DFT results

[r2SCAN] Ti2CrSn4 (P4/mmm): calculated band gap = 0.0 eV
[r2SCAN] Y3B2 (P-6m2, #187): formation energy = -0.3 eV/atom
[r2SCAN+U+rVV10] Cu3Fe3Sc5CrO15 (P31m, #157): bulk modulus = 168 GPa
[r2SCAN] La2MoO6 (I-42m, #121), (1 0 3) surface: ionization potential = 6.8 eV
[r2SCAN] Sr3Y2Sb4 (R3): volume = 33 Å³/atom
[r2SCAN+rVV10] In2GeTe (I-42d, #122): formation energy = -0.2 eV/atom
[r2SCAN] Fe6IrPd4Pt (P4/mmm, #123) (remark: the magnetic order is undecided): magnetic moment = 1.8 μB/atom
[r2SCAN] WFeSi2 (P21): formation energy = -0.1 eV/atom
[r2SCAN] Mg3Co2Ru (Fd-3m, #227), (3 3 1) surface: surface energy = 1.4 J/m2
[r2SCAN+rVV10] Bi2ZnZrO6 (P2_1/c, #14): formation energy = -2.1 eV/atom
[PBEsol+DMFT at 600 K with a fixed double counting, paramagnetic] MgRu6Si5 (Immm, #71): paramagnet's gap by DMFT = 0.0 eV, mass enhancement by DMFT = 1.10, electronic heat capacity coefficient γ by DMFT, per formula unit = 6.5 mJ/(mol K²), largest instantaneous local moment along one axis by DMFT = 1.39 μB, paramagnet's largest lasting local moment along one axis by DMFT = 0.00 μB
[r2SCAN+rVV10] NaYAu2As2 (Pnnm, #58): magnetic moment = 0.0 μB/atom
[r2SCAN+rVV10] HgAs2 (P-3m1, #164): shear modulus = 12 GPa, Young's modulus = 31 GPa
[r2SCAN] LiMnTaS3 (P3m1): formation energy = -1.3 eV/atom
[r2SCAN] Ag2PdAl (Pmma, #51): formation energy = -0.4 eV/atom
[r2SCAN] Co2Pd7Te6 (C2, #5): shear modulus = 30 GPa, Young's modulus = 80 GPa
[r2SCAN] Ba8Mn8O21 (C2, #5), (1 1 -6) surface (remark: perhaps lowered by a distortion): surface energy = 1.1 J/m2
[PBEsol] VMn3Al2C2 (P6_3/mmc, #194): bulk modulus = 182 GPa
[r2SCAN+U+rVV10] Y2BiNiO6 (P1, #1): calculated least direct gap = 1.50 eV
[r2SCAN] Ta2O2N (P-6m2): density = 10.60 g/cm³, energy above competing phases = 281 meV/atom, cohesive energy = 7.29 eV/atom, states at Fermi level = 0.56 per eV per atom
[r2SCAN] Mn3Ir2Al (Fd-3m, #227): bulk modulus = 140 GPa
[r2SCAN] Ti2W13Mn (R-3m, #166): volume = 16 Å³/atom
[r2SCAN+rVV10] Pd3Sn2S2 (R-3m): magnetic moment = 0.0 μB/atom
[r2SCAN+U+rVV10] Co8TeO10 (I-4m2, #119): volume = 13 Å³/atom
[optB86b-vdW] Cu2GeSb2S6 (C2, #5): volume = 24 Å³/atom
[r2SCAN] GaSi3N5 (Cm, #8): density = 3.88 g/cm³, energy above competing phases = 134 meV/atom, cohesive energy = 5.54 eV/atom
[r2SCAN] CaCoCrVSe6 (Cm, #8): density = 4.92 g/cm³, energy above competing phases = 71 meV/atom, cohesive energy = 3.97 eV/atom, states at Fermi level = 0.39 per eV per atom
[r2SCAN+U] BaNi2TiO6 (P-1, #2): formation energy = -2.2 eV/atom
[r2SCAN+U] CsFeO2 (P2_12_12_1, #19): magnetic moment = 0.0 μB/atom
[r2SCAN] L21 Mn2TiSi: shear modulus = 105 GPa, Young's modulus = 272 GPa
[r2SCAN] WB6 (P-1, #2): formation energy = -0.1 eV/atom
[r2SCAN+rVV10] MgGeBi2 (R3m, #160): density = 7.32 g/cm³, energy above competing phases = 114 meV/atom, cohesive energy = 2.76 eV/atom, states at Fermi level = 0.15 per eV per atom